DFT results

bare Ru(0001), (2,4-dimethylpentadienyl)(ethylcyclopentadienyl)ruthenium adsorbed on a full inhibitor layer of (dimethylamino)trimethylsilane (bound by SiMe3(NMe2) → SiC5H14N* + ½ H2; 1.9 per nm²), 1.57 nm² cell, gas at 10 Pa by transition-state theory on r2SCAN+rVV10 (remark: not checked against measurements; with estimated vibrations) -> log10 of the equilibrium fractional coverage by the intact molecule at 250 °C, ignoring reactions -9.1
amorphous SiO2 with 4.1 OH per 100 Å² of surface, (cyclopentadienyl)tris(dimethylamido)hafnium adsorbed on a full inhibitor layer of HCOOH (bound by HCOOH + OH* → CHO2* + H2O; 4.1 per nm²), less one molecule per cell,, 1.45 nm² surface unit cell, gas-phase pressure of 10 Pa by transition-state theory on r2SCAN+rVV10 (remark: not checked against measurements; one patch of a glass that a learned potential made; the slab has a lower form; with estimated vibrations) -> log10 of the equilibrium fractional coverage by the intact molecule at 250 °C, ignoring reactions -5.9
Cl-covered m-HfO2(-111) (terminal: 2.3 nm⁻², bridging: 6.9 nm⁻²), butanethiol adsorbed, 1.31 nm² surface unit cell, gas-phase pressure of 10 Pa by transition-state theory on ωB97M-V//r2SCAN+rVV10 (remark: not checked against measurements; includes the strain of a crowded layer) -> log10 of the equilibrium fractional coverage by the intact molecule at 250 °C, ignoring reactions -7.8
amorphous Si3N4 surface with 4.3 NH2 nm⁻² and 4.3 NH nm⁻², bis(ethylcyclopentadienyl)ruthenium adsorbed on a full inhibitor layer of acetic acid (bound by AcOH + NH2* → C2H3O2* + NH3; 4.3 per nm²), 1.16 nm² surface unit cell, gas-phase pressure of 10 Pa by transition-state theory on HSE06-D3(BJ)//r2SCAN+rVV10 (remark: not checked against measurements; one patch of a glass that a learned potential made; the slab has a lower form; with estimated vibrations) -> log10 of the equilibrium fractional coverage by the intact molecule at 250 °C, ignoring reactions -7.4
clean tungsten (110) surface, dichlorobis(cyclopentadienyl)hafnium adsorbed on a full inhibitor layer of butanethiol (bound by BuSH → C4H9* + S* + ½ H2; 2.7 per nm²), 1.48 nm² surface unit cell, gas-phase pressure of 10 Pa by transition-state theory on r2SCAN+rVV10 (remark: not checked against measurements; with estimated vibrations) -> log10 of the equilibrium fractional coverage by the intact molecule at 250 °C, ignoring reactions -6.0
hydroxylated monoclinic ZrO2(-111) with 4.5 bridging OH nm⁻², bis(ethylcyclopentadienyl)ruthenium adsorbed on a full inhibitor layer of (dimethylamino)trimethylsilane (bound by SiMe3(NMe2) + H* → SiC3H9* + C2H7N; 3.0 per nm²), 1.33 nm² surface unit cell, gas-phase pressure of 10 Pa by transition-state theory on ωB97M-V//r2SCAN+rVV10 (remark: not checked against measurements; with estimated vibrations) -> log10 of the equilibrium fractional coverage by the intact molecule at 250 °C, ignoring reactions -8.5
clean TiN (100) facet, tricarbonyl(trimethylenemethane)ruthenium adsorbed on a full inhibitor layer of HCOOH (bound by HCOOH → CHO2* + ½ H2; 5.6 per nm²), less one molecule per cell,, 1.78 nm² surface unit cell, gas-phase pressure of 10 Pa by transition-state theory on optB88-vdW//r2SCAN+rVV10 (remark: not checked against measurements; with estimated vibrations) -> log10 of the equilibrium fractional coverage by the intact molecule at 250 °C, ignoring reactions -4.6
clean copper (111) surface, tetrakis(dimethylamido)hafnium adsorbed on a full inhibitor layer of butanethiol (bound by BuSH → C4H9S* + ½ H2; 6.1 per nm²), 1.48 nm² surface unit cell, gas-phase pressure of 10 Pa by transition-state theory on r2SCAN+rVV10 (remark: not checked against measurements; with estimated vibrations) -> log10 of the equilibrium fractional coverage by the intact molecule at 250 °C, ignoring reactions -11.5
H-terminated Si(100)-(2×1), one H per surface dimer atom, Si2H6 adsorbed, 1.18 nm² surface unit cell, gas-phase pressure of 10 Pa by transition-state theory on r2SCAN+rVV10 (remark: not checked against measurements) -> log10 of the equilibrium fractional coverage by the intact molecule at 250 °C, ignoring reactions -8.9
amorphous Al2O3 with 7.2 OH per nm², MoO2Cl2 adsorbed on a full inhibitor layer of acetylacetone (enol) (bound by Hacac + OH* → C5H7O2* + H2O; 3.6 per nm²), less one molecule per cell,, 1.11 nm² cell, gas at 10 Pa by transition-state theory on optB88-vdW//r2SCAN+rVV10 (remark: not checked against measurements; it binds more strongly between the inhibitors; one patch of a glass that a learned potential made; rates may be too high at low temperature; the slab has a lower form; with estimated vibrations) -> log10 of the equilibrium fractional coverage by the intact molecule at 400 °C, ignoring reactions -9.8
clean (100) surface of Si0.5Ge0.5 with p(2×2) ordering of buckled dimers, Si2H6 adsorbed, 1.22 nm² surface unit cell, gas-phase pressure of 10 Pa by transition-state theory on optB88-vdW//r2SCAN+rVV10 (remark: not checked against measurements; one random arrangement of the alloy) -> log10 of the equilibrium fractional coverage by the intact molecule at 250 °C, ignoring reactions -6.3
bare Mo(110), methoxo(methyl)bis(methylcyclopentadienyl)hafnium adsorbed, 1.12 nm² cell, gas at 10 Pa by transition-state theory on rev-vdW-DF2//r2SCAN+rVV10 (remark: this method missed its lab check on desorption; crowded by its periodic images; the adsorbed molecule has a nearly broken bond) -> log10 of the equilibrium fractional coverage by the intact molecule at 250 °C, ignoring reactions 0.0